With vdW-DF3-opt2, we obtain for NaHgPbSb (F-43m) (remark: without LO-TO splitting) a maximum zone-center phonon frequency (no LO-TO splitting) of 129 cm-1.